Computed values

RuTi (Pm-3m), Ge on Ti's site, rich limits set by the pure elements or spontaneous vacancies, ignoring other compounds; r2SCAN (remark: not checked against measurements); defect formation energy of dissolved Ge, Ru-rich chemical potentials, bulk Ge reference: -1.19 eV; defect formation energy of dissolved Ge, Ti-rich chemical potentials, bulk Ge reference: 0.51 eV
Mo3Si (Pm-3n), Fe on Si's site; PBEsol on r²SCAN geometries (remark: not checked against measurements); solution energy of Fe relative to bulk Fe and bulk Si: 1.76 eV
TaC (Fm-3m), Sn_Ta; r2SCAN (remark: not checked against measurements); solution energy of Sn relative to bulk Sn and bulk Ta: 5.62 eV
Ti2CN (I4_1/amd), substitutional vanadium impurity at the Ti site, atomically ordered alloy; PBEsol on r²SCAN geometries (remark: not checked against measurements); solution energy of V relative to bulk V and bulk Ti: 1.25 eV
Ni atom dissolved interstitially in amorphous LaAlO3, q = +2 e, Fermi level in mid-gap, arithmetic mean over the global-minimum sites of the cells; HSE06 on r²SCAN geometries (remark: not checked against measurements; a learned potential made the glass); solution energy relative to a free Ni atom: -3.20 eV
HfN (Fm-3m), Br_i, most stable site: Br substituting for N with the N atom pushed out, Br with 4 N and 6 Hf neighbours, N atoms relaxed off their lattice sites, relative to gaseous Br2; r²SCAN+rVV10 on rescaled r²SCAN geometries (remark: not checked against measurements; the small cell strains the interstitial, raising its energy); solution energy without ZPE correction: 9.98 eV; ΔE_sol (with r2SCAN ZPE correction): 10.02 eV
Rh atom dissolved interstitially in amorphous Al3O3N, q = -1 e, Fermi level in mid-gap, arithmetic mean over the global-minimum sites of the cells; r²SCAN+rVV10 on r²SCAN geometries (remark: not checked against measurements; a learned potential made the glass); E_sol vs. bulk Rh: 3.53 eV; solution energy relative to a free Rh atom: -2.25 eV
hydrogenated a-Si containing 10 atomic percent hydrogen (represented by H12Si108), one Xe atom, guest in the most stable position of one cell, its centre 2.47 Å from the nearest atom of the empty glass, nearest guest–host pair Xe–H at 2.77 Å; r²SCAN+rVV10 (remark: not checked against measurements; a learned potential made the glass); gas insertion energy E_ins (w.r.t. the free gas, negative for binding): -0.02 eV; zero-point correction to the dissolution energy: 0.01 eV
IrSi (Pnma), Ar at a vacancy trap on the Si sublattice, Ar surrounded by 6 Ir and 2 Si, including the cost of creating the vacancy, relative to gas-phase Ar and pure elemental Si; r²SCAN+rVV10 on rescaled r²SCAN geometries (remark: not checked against measurements); solution energy without ZPE correction: 8.23 eV; ΔE_sol (with r2SCAN ZPE correction): 8.26 eV
interstitial Nb solute atom in hydrogen-containing amorphous silicon nitride (SiN:H, 20% H), charge state 0, averaged over the lowest-energy site in each cell; r²SCAN+rVV10 on r²SCAN geometries (remark: not checked against measurements; the glass is a bond-switching model); E_sol vs. bulk Nb: 0.96 eV; solution energy relative to a free Nb atom: -5.80 eV
amorphous ZrSiO4, one N2 molecule, at one cell's lowest site, centred 2.61 Å from the nearest atom of the undisturbed glass, closest contact N to O 2.65 Å; PBE0-D3(BJ) on r²SCAN+rVV10 geometries (remark: not checked against measurements; a learned potential made the glass); gas insertion energy E_ins (w.r.t. the free gas, negative for binding): -0.17 eV
Nb atom dissolved interstitially in amorphous Ta75Si25, starting positions at the largest voids, after relaxation, mean over sites; RPBE on r²SCAN geometries (remark: not checked against measurements; a learned potential made the glass); E_sol vs. bulk Nb: 1.25 eV
interstitial Au in organosilicate glass (SiCOH) with CH2 making up a quarter of the inter-silicon bridges, q = +1 e, Fermi level in mid-gap, arithmetic mean over the global-minimum sites of the cells; r2SCAN (remark: not checked against measurements; the glass is a bond-switching model); E_sol vs. bulk Au: 3.45 eV; solution energy relative to a free Au atom: 0.02 eV
NiSi2 (Fm-3m), In_Si; PBEsol on r²SCAN geometries (remark: not checked against measurements); solution energy of In relative to bulk In and bulk Si: 0.98 eV
TiAlN2 (I4_1/amd), Cl_i, preferred site, Cl from HCl with H2 evolution; r²SCAN+rVV10 on rescaled r²SCAN geometries (remark: not checked against measurements; the small cell strains the interstitial, raising its energy); solution energy without ZPE correction: 8.37 eV; ΔE_sol (with r2SCAN ZPE correction): 8.39 eV
Pd2Si (P-62m), Ge_Pd, most stable of the symmetry-inequivalent sites; r2SCAN (remark: not checked against measurements); solution energy of Ge relative to bulk Ge and bulk Pd: 2.05 eV
Al atom dissolved interstitially in amorphous Ta36Si14N50, starting positions at the largest voids, after relaxation, mean over sites; RPBE on r²SCAN geometries (remark: not checked against measurements; a learned potential made the glass; the glass settled further at some sites; an estimate, as the glass settled further at some sites); E_sol vs. bulk Al: -0.13 eV
additional Ge atom in carbon-doped oxide (SiCOH) with one methyl per Si atom, q = +2 e, Fermi level in mid-gap, arithmetic mean over the global-minimum sites of the cells; r2SCAN (remark: not checked against measurements; the glass is a bond-switching model); E_sol vs. bulk Ge: 4.99 eV; solution energy relative to a free Ge atom: 1.11 eV
WC (P-6m2), Ca on W's site; PBEsol on r²SCAN geometries (remark: not checked against measurements; may not be converged with the cell's size); solution energy of Ca relative to bulk Ca and bulk W: 5.81 eV
Ta4N5 (I4/m), B at a vacancy trap on the N sublattice, energetically preferred inequivalent N site, B surrounded by 5 Ta, with vacancy formation, relative to α-rhombohedral B and elemental N; r2SCAN (remark: not checked against measurements); solution energy without ZPE correction: 1.95 eV
TaN (P-6m2), Mn_N, element-rich limits at μ_i = μ_i(pure element) or where a vacancy formation energy reaches zero, other compounds neglected; optB86b-vdW on r²SCAN geometries (remark: not checked against measurements); defect formation energy of dissolved Mn, Ta-rich chemical potentials, bulk Mn reference: 5.19 eV; defect formation energy of dissolved Mn, N-rich chemical potentials, bulk Mn reference: 7.86 eV
extra Ir atom in porous organosilicate glass (SiCOH) with two methyl groups to three Si, q = +1 e, Fermi level in mid-gap, arithmetic mean over the global-minimum sites of the cells; PBEsol on r²SCAN geometries (remark: not checked against measurements; the glass is a bond-switching model); E_sol vs. bulk Ir: 4.42 eV; solution energy relative to a free Ir atom: -3.96 eV
an extra Co atom in amorphous Nb2O5, charge +3, Fermi level at mid-gap, mean over cells' lowest sites; r²SCAN+rVV10 on r²SCAN geometries (remark: not checked against measurements; a learned potential made the glass; the glass settled further in some cells); E_sol vs. bulk Co: -1.61 eV; solution energy relative to a free Co atom: -6.51 eV
Mo2C (Pbcn), Pt_Mo, element-rich limits at μ_i = μ_i(pure element) or where a vacancy formation energy reaches zero, other compounds neglected; r2SCAN (remark: not checked against measurements); defect formation energy of dissolved Pt, Mo-rich chemical potentials, bulk Pt reference: 1.55 eV; defect formation energy of dissolved Pt, C-rich chemical potentials, bulk Pt reference: 1.30 eV